{"compound": "trigonal Lu2CuAuSe4", "space_group": "P3m1", "method": "hybrid DFT (HSE06)", "calculated least direct gap [eV]": 1.84, "density [g/cm³]": 8.00, "energy above competing phases [meV/atom]": 78}
{"compound": "monoclinic Cs2Li6SeS3", "space_group": "Cm", "method": "hybrid DFT (HSE06)", "calculated least direct gap [eV]": 4.08}
{"compound": "monoclinic TlBiF4", "space_group": "P2_1/m", "method": "hybrid DFT (HSE06)", "calculated least direct gap [eV]": 4.93}
{"compound": "monoclinic AgO", "method": "hybrid DFT (HSE06)", "calculated least direct gap [eV]": 1.35, "density [g/cm³]": 7.35, "experiment": "density 7.44 g/cm³ (298 K)"}
{"compound": "tetragonal K2BrClF2", "space_group": "I4mm", "method": "hybrid DFT (HSE06)", "calculated least direct gap [eV]": 4.64}
{"compound": "cubic GeP4Br4", "space_group": "F-43m", "method": "DFT (r2SCAN)", "calculated least direct gap [eV]": 1.74}
{"compound": "Cs2NiSe4", "space_group": "C2/m", "method": "hybrid DFT (HSE06)", "calculated least direct gap [eV]": 1.88}
{"compound": "monoclinic Rb3TbF6", "space_group": "P2_1/c", "method": "hybrid DFT (HSE06)", "remark": "4f levels left out", "calculated least direct gap [eV]": 8.45}
{"compound": "monoclinic CdIBr", "space_group": "C2/m", "method": "hybrid DFT (HSE06)", "calculated least direct gap [eV]": 3.44}
{"compound": "InSnCl3", "space_group": "Pnma", "method": "hybrid DFT (HSE06)", "calculated least direct gap [eV]": 3.54, "calculated band gap with spin-orbit coupling [eV]": 3.40}
{"compound": "orthorhombic CsBrF4", "space_group": "Immm", "method": "DFT (r2SCAN)", "calculated least direct gap [eV]": 3.86}
{"compound": "tetragonal Ba5Te4I4Cl2", "space_group": "P4/n", "method": "r2SCAN+rVV10", "calculated least direct gap [eV]": 1.19}
{"compound": "rhombohedral PI3", "space_group": "R3", "method": "hybrid DFT (HSE06)", "calculated least direct gap [eV]": 2.84}
{"compound": "triclinic HgGaCl4", "space_group": "P-1", "method": "hybrid DFT (HSE06)", "calculated least direct gap [eV]": 4.06}
{"compound": "orthorhombic Na5CaSnSb", "space_group": "Pmm2", "method": "r2SCAN+rVV10", "calculated least direct gap [eV]": 0.49}
{"compound": "Na2AuSb", "space_group": "Cmcm", "method": "hybrid DFT (HSE06)", "calculated least direct gap [eV]": 0.72, "density [g/cm³]": 5.80, "energy above competing phases [meV/atom]": -55}
{"compound": "Li2CuAs", "space_group": "F-43m", "method": "hybrid DFT (HSE06)", "calculated least direct gap [eV]": 1.45}
{"compound": "trigonal Cs3K(TeO3)2", "space_group": "P-3m1", "method": "hybrid DFT (HSE06)", "calculated least direct gap [eV]": 4.75}
{"compound": "orthorhombic BeSiN2", "space_group": "Pna21", "method": "hybrid DFT (HSE06)", "calculated least direct gap [eV]": 6.63}
{"compound": "Pb2Cl3F", "space_group": "P-4m2", "method": "DFT (r2SCAN)", "calculated least direct gap [eV]": 4.19}
{"compound": "monoclinic Cs2K2Nb4S11", "space_group": "C2", "method": "r2SCANh", "calculated least direct gap [eV]": 2.03, "density [g/cm³]": 3.18}
{"compound": "monoclinic BaSnV2O8", "space_group": "C2/m", "method": "hybrid DFT (HSE06)", "calculated least direct gap [eV]": 5.12}
{"compound": "triclinic TlTaBr6Cl2", "space_group": "P-1", "method": "hybrid DFT (HSE06)", "calculated least direct gap [eV]": 2.60, "calculated band gap with spin-orbit coupling [eV]": 2.42}
{"compound": "hexagonal Be2HfN2", "space_group": "P6_3/mmc", "method": "DFT (r2SCAN)", "calculated least direct gap [eV]": 2.02}
{"compound": "Cu4SI2", "space_group": "C2", "method": "hybrid DFT (HSE06)", "calculated least direct gap [eV]": 1.98}
{"compound": "Pb3GeS4", "space_group": "P213", "method": "hybrid DFT (HSE06)", "calculated least direct gap [eV]": 1.82}
{"compound": "monoclinic Zn(ClO4)2", "space_group": "P2_1/c", "method": "hybrid DFT (HSE06)", "calculated least direct gap [eV]": 6.55}
{"compound": "Hg3(AsO4)2", "space_group": "P21/c", "method": "hybrid DFT (HSE06)", "calculated least direct gap [eV]": 2.77}
{"compound": "cubic Cs2AgGaF6", "space_group": "Fm-3m", "method": "hybrid DFT (HSE06)", "calculated least direct gap [eV]": 4.86}
{"compound": "InBO2", "space_group": "P63/m", "method": "hybrid DFT (HSE06)", "calculated least direct gap [eV]": 2.47}
{"compound": "trigonal Cs3As5O9", "space_group": "P31m", "method": "hybrid DFT (HSE06)", "calculated least direct gap [eV]": 4.51}
{"compound": "trigonal NaLiB2C2N2H6", "space_group": "P-3m1", "method": "hybrid DFT (HSE06)", "calculated least direct gap [eV]": 6.66, "density [g/cm³]": 1.16, "energy above competing phases [meV/atom]": 348}